Compound & Symmetry & System & Theory & Remark & Result \\
\hline
orthorhombic HfMoSi$_{4}$C$_{6}$ & Pmm2 & - & MACE-MPA-0 (machine-learned potential) & without LO-TO splitting & highest phonon wavenumber at q = 0 (without LO–TO splitting) 786 cm⁻¹ \\
tetragonal B$_{3}$N$_{2}$P & I-4m2 & at p = 9 GPa & vdW-DF3-opt1 & - & average volume per atom 7.4 A^3/atom \\
Cs2MgZnSTe2 & Cm & - & LDA & doubtful & electron effective mass m* 0.23 m_e \\
rhombohedral Li$_{4}$CaSb$_{2}$ & R-3m & - & PBEsol & - & calculated band-gap energy 0.63 eV \\
orthorhombic Ag$_{2}$AlF$_{5}$ & Immm & - & r2SCAN & doubtful & directional harmonic mean hole mass ⟨1/m$_{h}$*⟩⁻¹ 4.783 m_e \\
rhombohedral Sc$_{2}$InGaN$_{4}$ & R3m & - & PBEsol & - & lattice constant a 3.162 Å; c 30.62 Å; D$_{calc}$ 6.209 g cm⁻³; average nearest-neighbor distance 2.208 Å; minimum first-shell distance around N 2.167 Å; d$_{max}$ from N to its first coordination shell 2.303 Å \\
orthorhombic TlTeS & Cmcm & at p = 4.5 GPa & HISS & doubtful: it relaxed to a cell whose proportions differ from the given one's by over 8% & calculated band-gap energy 0.00 eV \\
Ti3Te & Pm-3n & - & OFR2 & - & ΔE$_{f}$ -0.37 eV atom⁻¹ \\
tetragonal Rh$_{2}$MnAl & P4/mmm & - & HISS & - & net magnetic moment μ 1.22 μB/atom \\
SiMoO5 & C2/c & - & HSE06 & - & ΔE$_{f}$ -2.20 eV atom⁻¹ \\
cubic SrPbFeBiO$_{6}$ & F-43m & using the SrPbFeNbO$_{6}$ cell parameters & r2SCAN & - & average nearest-neighbor distance 2.129 Å; ⟨d$_{NN}$⟩ (Bi site, 6-fold coordination) 2.045 Å \\
tetragonal HfZr$_{2}$Ru$_{3}$ & P4/mmm & - & MS2 & - & density of states N(E) averaged over approximately E$_{F}$ ± 0.2 eV 0.247 states/eV per atom \\
rhombohedral Al$_{2}$Ga$_{3}$P$_{4}$Sb & R3m & - & LDA & - & ΔE$_{f}$ -0.41 eV atom⁻¹ \\
tetragonal TiRhPtAl & I-4m2 & - & LDA & doubtful: the average over energy may be far from the value at the Fermi level itself, and can even change the other way & density of states N(E) averaged over approximately E$_{F}$ ± 0.2 eV 0.529 states/eV per atom \\
tetragonal Cd$_{2}$SiGeP$_{4}$ & I-4 & - & LDA & doubtful & electron effective mass m* 0.23 m_e \\
V6PtNi & Pm-3 & - & PBEsol & doubtful & intrinsic resistivity at 300 K 121.6 μΩ·cm \\